DD-PBE0 on HSE06 geometries predicts that a complex of substitutional gallium and an interstitial chromium atom (Ga_Si–Crᵢ) in silicon (charge +1, spin 2, about Cs symmetry, nucleus: Si with 4 Si at 2.33 to 2.36 Å, 4.85 Å from the atom with the most spin, mean of 2 alike) (remark: the isotropic part lacks core polarization) has a ²⁹Si a_iso of -5.90 MHz and a ²⁹Si dipolar hyperfine coupling T (A∥ = a_iso + 2T) of -0.50 MHz.